formula & space group & theory & atomic volume [Å³ per atom] \\
\hline
TiTaNbN3 & P3m1 & SCAN & 10.3 \\